Relaxed structures from a DFT study of interstitial O near the interface of amorphous HfO2 on amorphous In2O3

They can include metastable forms and reference structures, such as a clean host or a free molecule. Learned potentials proposed many of the starting structures, and made any amorphous part.

A periodic cell (Hf40In52O158), relaxed in r2SCAN:
250
Lattice="11 0 0 0 11 0 0 0 26.2338" pbc="T T T"
O 9.524 7.168 0.236
Hf 7.714 8.159 0.191
O 5.847 9.497 0.202
Hf 5.571 5.516 0.288
O 10.982 4.596 0.362
In 1.806 5.705 0.527
O 3.884 6.489 0.474
O 1.044 0.855 0.551
In 9.83 0.256 0.651
O 7.715 0.904 0.733
O 2.694 3.705 0.97
O 2.777 9.694 1.092
In 5.704 0.375 1.364
In 0.73 2.94 1.405
In 4.321 8.326 1.378
O 3.752 1.3 1.565
O 6.466 7.206 1.568
O 8.664 9.379 1.609
O 9.873 2.032 1.894
In 10.729 8.341 1.856
In 7.89 2.912 2.021
O 1.502 7.231 2.03
O 5.563 4.636 2.06
In 2.098 0.173 2.44
O 6.069 2.046 2.617
In 4.175 3.098 2.672
O 0.934 4.732 2.88
O 0.181 10.186 3.006
O 8.158 4.743 3.146
O 5.576 10.166 3.153
O 1.308 1.966 3.285
In 7.492 9.288 3.289
In 6.264 6.077 3.438
O 4.293 7.452 3.352
In 10.109 5.394 3.599
In 2.345 6.44 3.734
O 10.005 7.498 3.694
In 10.235 1.503 3.953
O 8.205 2.043 4.057
O 3.471 4.544 4.132
O 7.1 7.675 4.429
O 2.652 10.578 4.475
In 6.296 0.989 4.565
O 4.304 2.032 4.63
In 1.565 3.605 4.627
In 4.219 9.057 4.793
O 10.38 3.492 4.886
O 7.877 10.499 4.919
In 0.751 9.593 4.986
O 2.223 8.057 5.186
In 8.092 3.78 5.274
O 6.275 5.114 5.377
O 1.259 5.607 5.513
In 8.87 7.609 5.568
O 10.706 0.493 5.694
O 9.162 5.584 5.696
In 4.721 3.735 5.824
In 3.193 0.875 6.123
O 5.088 10.695 6.091
O 6.647 2.494 6.183
O 1.842 2.589 6.427
O 10.328 8.897 6.46
O 4.565 7.909 6.6
In 8.979 10.593 6.655
In 10.743 4.846 6.85
In 2.596 6.74 6.899
In 5.943 6.344 7.183
O 7.531 7.933 7.16
O 4.099 5.189 7.277
O 4.192 2.344 7.499
In 0.339 1.628 7.552
O 1.875 10.93 7.617
O 9.831 3.149 7.721
In 5.709 9.366 7.784
In 6.051 1.472 7.887
O 1.477 5.02 8.11
O 7.404 10.825 8.098
O 10.124 0.131 8.413
O 1.561 7.714 8.418
In 2.929 3.648 8.547
In 0.412 9.407 8.516
O 7.154 5.179 8.634
O 9.787 5.956 8.578
O 4.706 10.917 8.947
In 8.149 7.243 9.067
O 5.886 7.696 9.09
O 1.53 2.157 9.421
In 9.059 4.009 9.485
In 2.716 0.36 9.598
In 0.631 6.213 9.562
O 9.601 8.803 9.635
O 6.434 2.352 9.728
In 8.655 10.867 9.966
In 5.992 4.385 10.174
O 3.891 4.255 10.305
O 1.388 9.976 10.403
O 9.338 1.93 10.625
O 10.889 4.505 10.633
In 5.597 0.686 10.782
O 6.68 9.931 10.898
In 5.654 7.994 11.14
In 0.362 2.529 11.181
O 7.874 7.324 11.181
O 3.539 7.416 11.236
O 7.908 4.338 11.319
O 3.656 1.069 11.384
O 0.536 7.1 11.432
In 9.693 8.281 11.733
O 5.708 5.811 11.761
In 1.988 8.638 11.858
In 3.655 5.497 12.03
O 9.009 10.285 12.004
In 8.269 2.593 12.422
O 6.692 1.213 12.482
O 1.838 4.354 12.655
O 0.733 1.345 12.843
In 10.955 5.488 12.752
In 7.582 5.932 12.769
In 4.127 2.456 12.893
O 10.227 3.596 13.033
O 5.864 8.577 13.201
In 7.143 10.253 13.186
O 0.219 8.983 13.276
O 9.427 6.841 13.37
In 10.295 10.843 13.508
O 3.148 9.017 13.553
O 9.204 1.552 14.06
O 1.824 3.854 14.05
O 4.602 0.694 14.191
O 7.145 3.506 14.202
O 4.038 5.958 14.159
Hf 0.165 2.518 14.528
O 8.812 9.355 14.622
O 6.687 6.069 14.65
O 0.711 6.277 14.658
Hf 4.579 8.109 14.743
O 3.291 1.136 14.779
In 2.146 10.343 14.752
Hf 5.442 4.386 14.971
Hf 10.443 7.944 15.106
O 6.978 0.326 15.18
O 0.422 0.439 15.244
Hf 2.404 5.549 15.526
Hf 7.966 2.179 15.641
O 9.75 3.535 15.696
O 1.218 8.704 15.691
O 3.597 3.905 15.926
O 6.221 8.46 15.867
O 3.832 9.739 16.064
Hf 4.98 0.58 16.221
O 9.204 6.49 16.228
O 5.919 2.595 16.32
O 3.381 7.159 16.296
O 1.036 2.451 16.487
Hf 7.171 6.846 16.532
Hf 8.127 10.053 16.491
O 9.166 0.804 16.635
O 5.738 5.325 16.786
O 10.035 9.225 16.852
Hf 9.437 4.7 17.264
O 1.738 5.067 17.347
Hf 0.154 0.822 17.388
Hf 2.308 8.535 17.375
O 8.089 3.203 17.508
O 6.285 10.716 17.497
O 3.686 1.173 17.659
Hf 2.619 3.128 17.651
O 7.851 8.353 17.792
O 1.497 10.397 17.862
Hf 6.315 3.942 18.086
O 0.707 7.483 18.119
O 7.694 5.595 18.272
O 4.436 3.464 18.557
O 10.643 4.453 18.77
Hf 9.972 8.616 18.819
O 8.529 10.361 18.803
O 1.51 1.698 18.91
O 10.104 1.583 19.031
Hf 6.608 9.663 19.134
O 3.199 9.061 19.173
O 5.853 7.827 19.341
Hf 2.956 0.162 19.364
Hf 1.23 5.839 19.364
O 3.164 6.302 19.533
O 2.16 3.904 19.622
O 9.088 7.199 19.895
O 4.986 10.693 19.923
Hf 0.256 2.942 20.132
O 6.162 4.462 20.116
Hf 7.173 6.408 20.225
O 10.534 9.92 20.242
Hf 8.971 0.603 20.409
Hf 4.109 3.662 20.529
Hf 4.049 7.685 20.497
O 7.22 1.806 20.557
O 0.525 7.437 20.622
O 3.688 1.701 20.757
O 7.224 10.249 21.038
O 0.31 4.92 21.164
O 1.946 10.763 21.193
O 9.595 2.495 21.335
O 8.461 5.131 21.279
Hf 5.654 0.771 21.538
O 5.496 6.665 21.49
Hf 0.872 9.109 21.719
Hf 7.475 3.486 21.822
Hf 9.928 6.535 21.829
O 1.115 2.475 21.97
O 3.218 4.736 21.961
O 7.817 7.596 21.968
O 2.806 8.071 22.026
O 5.39 2.839 22.147
O 9.343 0.13 22.358
O 10.03 8.533 22.617
O 4.265 10.935 22.709
Hf 2.484 1.068 22.811
Hf 8.066 9.565 22.867
Hf 1.339 4.449 23.009
O 6.476 4.792 23.165
O 0.672 6.466 23.181
Hf 10.238 1.787 23.289
Hf 6.508 6.815 23.367
O 6.797 0.33 23.482
O 8.224 2.783 23.51
Hf 4.461 4.405 23.601
O 6.165 8.845 23.591
O 0.823 0.605 23.808
O 2.997 2.837 23.789
O 1.178 9.05 23.795
O 9.227 6.292 23.863
O 10.765 3.665 23.974
O 4.587 6.441 23.957
Hf 2.644 7.323 23.995
O 2.517 5.239 24.487
Hf 5.039 10.311 24.52
Hf 10.484 7.89 24.666
O 3.145 0.444 24.844
O 8.581 9.013 24.767
O 3.538 8.927 24.894
O 9.364 1.12 25.017
Hf 7.438 1.782 25.101
In 9.396 4.765 25.297
O 6.927 6.553 25.382
O 5.486 1.146 25.548
O 4.984 3.891 25.487
Hf 1.782 10.109 25.545
O 1.286 7.385 25.576
In 3.531 2.262 25.86
O 7.835 3.62 26.166
O 10.873 9.512 26.195

A periodic cell (Hf80In104O317, charge +2), relaxed in HSE06:
501
Lattice="11 11 0 -11 11 0 0 0 26.2338" pbc="T T T"
O -0.135 9.501 0.01
O -0.126 20.5 0.025
Hf -3.286 8.128 0.221
Hf -5.449 5.514 0.309
O -1.486 7.182 0.306
Hf 7.722 8.119 0.25
O -5.211 9.481 0.28
O 5.783 9.461 0.308
Hf -5.426 16.506 0.34
O -1.475 18.18 0.316
O -0.032 4.539 0.382
O -0.021 15.549 0.393
In 1.785 5.651 0.529
O 3.87 6.446 0.52
O 3.854 17.462 0.509
O -9.977 11.854 0.59
O 1.025 11.858 0.579
In 1.785 16.671 0.558
In -1.187 11.233 0.656
In 9.82 11.234 0.665
O -3.293 11.876 0.758
O 7.72 11.869 0.758
O 2.682 3.671 1.002
O 2.694 14.671 0.999
O -8.25 9.703 1.117
O 2.706 9.702 1.114
In 4.207 8.312 1.336
In 0.721 2.903 1.429
In -6.756 8.304 1.364
In -5.311 11.363 1.392
In 5.713 11.359 1.411
In 0.732 13.907 1.421
O 6.526 7.106 1.612
O -4.542 7.164 1.585
O -7.248 12.3 1.609
O 3.763 12.285 1.609
O -2.361 9.368 1.659
O 8.639 9.362 1.691
In -0.264 8.318 1.871
O -1.123 12.974 1.928
In -0.267 19.318 1.903
O -1.129 1.981 1.951
O 1.485 7.172 2.044
In -3.091 13.851 2.041
In 7.904 13.874 2.03
O -5.431 15.622 2.121
O 5.538 15.641 2.096
O 1.509 18.208 2.064
In -8.921 11.167 2.454
In 2.084 11.174 2.455
O -4.918 13.024 2.646
O 6.083 13.051 2.635
In -6.811 14.1 2.687
In 4.178 14.091 2.691
O 0.912 4.694 2.899
O 0.947 15.729 2.902
O 0.211 10.137 3.05
O -2.782 15.672 3.138
O 0.226 21.125 3.066
O -2.827 4.71 3.164
O -5.404 10.219 3.243
O 1.299 1.947 3.324
O 4.227 7.596 3.335
In -3.53 9.294 3.314
O 5.642 10.255 3.276
O 1.318 12.96 3.303
In -4.695 6.062 3.43
O -6.735 7.512 3.368
In 7.496 9.287 3.371
In -4.509 16.982 3.443
In -0.887 5.367 3.602
In -0.871 16.355 3.626
In 2.372 6.465 3.743
O -0.969 7.449 3.706
O -0.964 18.445 3.74
In 2.338 17.447 3.775
In -0.763 1.535 4.005
In -0.743 12.495 3.965
O 3.464 4.565 4.139
O -2.781 13.008 4.106
O 8.207 13.053 4.102
O 3.454 15.539 4.152
O -3.845 7.645 4.406
O 7.184 7.629 4.449
O -8.334 10.586 4.509
O 2.647 10.597 4.523
In 1.578 3.616 4.626
In -4.699 11.992 4.581
In 6.307 12.008 4.599
O -6.691 13.087 4.653
O 4.329 13.056 4.657
In 1.547 14.619 4.652
In -6.789 9.083 4.819
In 4.211 9.1 4.819
O -0.602 14.456 4.847
O -0.61 3.497 4.922
In 0.767 9.593 5.01
O -3.133 10.469 4.952
O 7.877 10.508 4.986
In 0.779 20.612 5.035
O 2.224 8.061 5.222
O 2.23 19.056 5.246
In -2.919 3.793 5.279
O -4.714 5.126 5.383
In -2.808 14.678 5.396
O -4.664 16.1 5.413
O 1.29 5.609 5.528
In -2.099 7.577 5.556
O 1.243 16.606 5.55
In -2.062 18.549 5.635
O -0.31 0.496 5.713
O -1.816 5.561 5.717
O -0.3 11.481 5.698
O -1.824 16.523 5.669
In -6.249 14.782 5.826
In 4.723 14.77 5.823
O -5.914 10.777 6.13
In -7.811 11.926 6.112
In 3.19 11.907 6.146
O 5.058 10.728 6.157
O -4.358 13.478 6.201
O 6.66 13.503 6.222
O 1.812 2.587 6.418
O -0.674 8.897 6.428
O 1.813 13.555 6.411
O -0.658 19.922 6.455
O -6.375 7.993 6.602
O 4.585 7.966 6.615
In -2.008 10.574 6.652
In 8.982 10.582 6.695
In -0.215 4.836 6.851
In 2.616 6.755 6.908
In -0.286 15.929 6.96
In 2.553 17.748 6.955
O -3.418 7.91 7.143
In -5.052 6.389 7.189
In 5.98 6.404 7.175
O 7.571 7.894 7.175
O 4.104 16.27 7.213
O 4.143 5.25 7.259
In 0.304 12.655 7.543
O -6.819 13.409 7.495
O 4.192 13.402 7.471
O -1.336 14.142 7.539
In 0.352 1.591 7.568
O -9.107 10.935 7.58
O 1.866 10.957 7.651
O -1.094 3.165 7.773
In -5.262 9.401 7.807
In 5.667 9.43 7.861
In -5.006 12.435 7.856
In 6.023 12.494 7.925
O -3.587 10.832 8.043
O 1.52 5.051 8.117
O 7.384 10.843 8.093
O 1.497 15.998 8.127
O -0.995 17.397 8.301
O 1.539 7.733 8.38
O -0.886 11.14 8.394
O 10.126 11.109 8.421
In 0.437 9.444 8.549
O 1.616 18.693 8.519
In 2.933 3.664 8.577
O -3.797 5.215 8.603
O -1.167 5.976 8.566
In 2.951 14.662 8.57
In 0.357 20.306 8.582
O -3.809 16.181 8.663
O -6.253 10.964 8.953
O 4.676 11.019 9.008
In -2.813 7.261 9.051
O -5.069 7.732 9.062
O 5.905 7.751 9.079
In -2.759 18.2 9.072
O 1.549 2.148 9.406
O 1.488 13.206 9.379
In -2.298 14.593 9.401
In -1.894 4.07 9.476
In -8.271 11.324 9.531
In 0.661 6.239 9.562
O -1.356 8.82 9.621
In 2.665 11.417 9.641
O -4.457 13.413 9.618
O 6.488 13.35 9.735
In 0.632 17.079 9.663
O -1.453 19.886 9.68
In -2.351 10.823 9.985
In 8.611 10.861 10.006
O 4.069 15.251 10.149
In -5.054 15.442 10.21
In 6.085 15.403 10.166
O -0.603 15.452 10.192
O 3.885 4.293 10.302
O -9.579 9.975 10.373
O 1.425 9.956 10.419
O -1.64 1.91 10.643
O -0.08 4.524 10.606
O -1.688 12.843 10.617
O -4.264 9.979 10.76
In -5.331 11.766 10.831
O 6.623 10.048 10.867
In 5.522 11.857 10.905
In 0.324 2.556 11.134
O -3.057 7.365 11.137
In -5.343 8.021 11.114
In 5.669 8.039 11.126
In 0.354 13.88 11.118
O -7.411 7.428 11.229
O -7.301 12.095 11.239
O -3.073 18.331 11.162
O -3.029 4.353 11.287
O 3.545 7.417 11.258
O 0.555 7.104 11.422
O 3.561 12.161 11.401
O -3.245 15.231 11.351
O 0.47 18.166 11.405
O 1.703 15.712 11.569
O -5.24 5.892 11.653
O 5.763 5.951 11.682
In -1.259 8.291 11.74
In -1.3 19.283 11.777
In 2.006 19.596 11.799
In 2.018 8.625 11.902
In 3.684 16.41 11.934
O -1.916 10.274 12.026
In 3.772 5.514 12.125
O 9.005 10.284 12.053
In 8.285 13.613 12.426
O -4.171 12.118 12.462
O 6.755 12.218 12.499
In -2.692 13.576 12.464
O 1.879 4.429 12.675
In -3.406 5.988 12.704
O 0.938 12.563 12.74
In -3.339 16.89 12.711
O 1.155 1.627 12.79
In -0.014 5.51 12.78
In -7.784 13.213 12.874
O -0.754 14.669 12.928
In 0.216 16.498 12.87
O -0.733 3.604 13.001
O -5.129 8.646 13.142
In 7.101 10.266 13.146
In 3.026 13.282 13.111
O -6.435 14.707 13.127
O 4.503 14.7 13.105
O 5.817 8.649 13.164
In -3.76 10.222 13.239
O -1.544 6.841 13.336
O 0.232 9.017 13.251
O 0.212 20 13.305
In -0.498 10.959 13.359
O -1.495 17.78 13.364
O -7.873 9.077 13.48
O 3.151 9.117 13.556
In 10.129 10.702 13.739
O 1.853 3.931 14.044
O -1.696 12.534 14.034
O 9.306 12.559 14.018
O 3.978 17.093 14.127
O 3.994 6.156 14.188
O -6.41 11.847 14.192
O -3.763 14.389 14.223
O 7.252 14.434 14.192
O 1.689 14.831 14.219
Hf 0.166 2.544 14.532
O -4.277 5.978 14.558
O 8.76 9.293 14.628
O 3.673 12.013 14.627
Hf 0.149 13.632 14.607
O -4.255 16.934 14.574
O 0.742 6.307 14.665
Hf -6.477 8.091 14.679
Hf 4.548 8.143 14.738
O -2.196 9.283 14.655
O 0.76 17.311 14.727
In -8.873 10.292 14.756
O -7.747 12.137 14.77
Hf 5.446 15.282 14.799
In 2.274 10.433 14.864
Hf -5.53 15.239 14.859
Hf -0.531 7.979 15.11
O 6.918 11.308 15.138
Hf -0.57 18.869 15.134
O 0.46 0.48 15.159
O -3.997 11.302 15.183
O 0.539 11.523 15.15
Hf 2.456 5.597 15.55
Hf 2.469 16.474 15.501
Hf 7.979 13.162 15.636
O -1.235 3.52 15.703
O 1.244 8.761 15.691
Hf -3.018 13.144 15.652
O -1.291 14.572 15.696
O 1.165 19.73 15.722
O -4.833 8.384 15.8
O 6.263 8.403 15.786
O 3.586 3.913 15.919
O 3.646 14.856 15.935
O -7.182 9.758 16.012
O 3.901 9.747 16.085
O -1.776 6.477 16.216
Hf -6.026 11.546 16.209
Hf 4.953 11.634 16.209
O -1.798 17.444 16.247
O -5.076 13.572 16.304
O 5.938 13.575 16.267
O 3.344 18.188 16.293
Hf -3.843 6.813 16.443
O 3.389 7.202 16.369
O 1.031 2.443 16.477
Hf -2.85 10.029 16.491
Hf 8.053 9.991 16.497
Hf -3.846 17.777 16.461
O 9.171 11.733 16.576
O -1.786 11.773 16.622
O 0.945 13.449 16.606
O -5.261 5.326 16.695
O -5.262 16.303 16.727
O -0.942 9.224 16.882
O -1.039 20.148 16.85
Hf -1.582 4.703 17.265
Hf -1.596 15.677 17.316
Hf 0.149 0.828 17.391
O 1.751 5.069 17.364
Hf 2.277 8.529 17.414
Hf 0.145 11.8 17.424
O 1.79 16.055 17.364
Hf 2.272 19.501 17.382
O -2.939 3.205 17.473
O -4.712 10.685 17.475
O 6.264 10.687 17.483
O -2.932 14.171 17.519
Hf 2.619 3.139 17.633
O -7.313 12.148 17.646
O 3.687 12.157 17.642
Hf 2.608 14.133 17.657
O -3.183 8.339 17.751
O 7.771 8.309 17.794
O -9.53 10.396 17.859
O 1.54 10.411 17.861
Hf -4.721 14.94 18.041
Hf 6.272 14.971 18.009
O 0.692 7.473 18.139
O 0.678 18.462 18.142
O -3.33 5.592 18.244
O -3.33 16.57 18.268
O -6.578 14.438 18.566
O 4.434 14.427 18.569
O -0.369 4.43 18.767
Hf -1.055 8.587 18.837
O -2.475 10.328 18.822
O 8.504 10.323 18.805
O -0.35 15.431 18.789
Hf -1.077 19.582 18.825
O 1.506 1.695 18.895
O -0.901 1.541 19.03
O 1.531 12.674 18.96
Hf -4.399 9.644 19.124
Hf 6.579 9.646 19.139
O -0.884 12.543 19.061
O 3.182 9.045 19.213
O -7.814 9.057 19.164
Hf 1.219 5.811 19.37
O -5.15 7.824 19.385
O 5.829 7.827 19.418
Hf 2.952 11.15 19.393
Hf -8.055 11.152 19.355
Hf 1.228 16.817 19.374
O 2.15 3.885 19.63
O 3.143 6.281 19.572
O 2.164 14.891 19.641
O 3.148 17.308 19.565
O -1.954 7.183 19.914
O -6.015 10.681 19.921
O 4.985 10.704 19.93
O -1.945 18.173 19.922
Hf 0.251 2.917 20.132
O -4.851 15.436 20.107
O 6.158 15.444 20.091
Hf -3.85 6.376 20.226
Hf 0.266 13.915 20.152
Hf -3.85 17.379 20.237
O -0.47 9.885 20.254
O -0.498 20.878 20.256
Hf -2.03 11.569 20.438
Hf 8.971 11.554 20.425
Hf -6.966 7.693 20.511
Hf 4.026 7.66 20.529
Hf -6.896 14.643 20.536
Hf 4.119 14.641 20.537
O 0.487 7.408 20.635
O -3.772 12.774 20.617
O 7.231 12.768 20.616
O 0.497 18.405 20.649
O -7.315 12.674 20.77
O 3.689 12.679 20.799
O -3.785 10.219 21.054
O 7.216 10.215 21.059
O 0.293 4.884 21.17
O -9.067 10.736 21.203
O 1.945 10.732 21.226
O 0.301 15.884 21.185
O -1.386 2.433 21.345
O -2.557 5.108 21.297
O -2.564 16.109 21.31
O -1.384 13.44 21.359
O -5.529 6.645 21.504
O 5.474 6.621 21.516
Hf -5.354 11.745 21.538
Hf 5.656 11.748 21.554
Hf 0.854 9.075 21.739
Hf 0.849 20.08 21.737
Hf -1.09 6.508 21.846
Hf 7.458 14.468 21.843
Hf -3.555 14.47 21.854
Hf -1.084 17.505 21.855
O 1.118 2.448 21.979
O 3.21 4.695 21.984
O -3.197 7.556 22.016
O 1.119 13.446 22
O 3.217 15.692 21.983
O -3.2 18.555 22.023
O 2.785 19.065 22.046
O 2.777 8.057 22.056
O -5.621 13.823 22.153
O 5.394 13.825 22.155
O -1.658 11.084 22.384
O 9.337 11.083 22.381
O -0.985 8.491 22.645
O -6.734 10.924 22.738
O 4.274 10.918 22.749
O -0.986 19.488 22.652
Hf -8.512 12.05 22.809
Hf 2.498 12.052 22.823
Hf -2.951 9.531 22.889
Hf 8.054 9.525 22.898
Hf 1.335 4.422 23.003
Hf 1.339 15.421 23.016
O -4.542 4.775 23.189
O 0.686 6.44 23.168
O -4.548 15.767 23.211
O 0.689 17.439 23.181
Hf -0.758 1.74 23.29
Hf -0.756 12.746 23.299
Hf -4.546 6.799 23.377
Hf 6.45 6.798 23.387
O -4.21 11.301 23.522
O 6.796 11.299 23.529
O -2.771 13.76 23.533
O 8.229 13.76 23.529
O -4.85 8.829 23.632
O 6.149 8.828 23.637
Hf -6.563 15.381 23.634
Hf 4.444 15.38 23.626
O 1.142 9.013 23.835
O -10.165 11.569 23.82
O 0.84 11.572 23.838
O -7.999 13.806 23.817
O 3.013 13.806 23.823
O 1.143 20.012 23.834
O -1.726 6.237 23.922
O -1.723 17.236 23.933
O -0.221 3.609 23.983
O 4.539 6.423 23.973
Hf 2.602 7.296 24.017
O -0.218 14.61 23.998
O 4.552 17.418 23.985
Hf 2.605 18.294 24.012
O 2.494 5.204 24.505
Hf -5.981 10.295 24.547
O 2.505 16.206 24.503
Hf 5.022 10.29 24.556
Hf -0.537 7.851 24.696
Hf -0.535 18.852 24.706
O -2.429 8.977 24.796
O 8.571 8.973 24.808
O -7.501 8.915 24.924
O 3.495 8.914 24.941
O -7.857 11.436 24.878
O 3.154 11.438 24.881
O -1.639 12.086 25.034
O 9.371 12.088 25.035
Hf -3.562 12.74 25.11
Hf 7.446 12.732 25.109
In -1.586 4.659 25.276
In -1.583 15.663 25.292
O -4.104 6.55 25.398
O -4.116 17.561 25.406
Hf -9.239 10.111 25.543
Hf 1.747 10.133 25.534
O -6.028 14.883 25.532
O 4.985 14.875 25.52
O 1.246 7.315 25.599
O -5.517 12.123 25.586
O 5.495 12.109 25.599
O 1.258 18.327 25.604
In -7.462 13.249 25.883
In 3.554 13.246 25.889
O -3.134 3.564 26.195
O -3.139 14.568 26.199
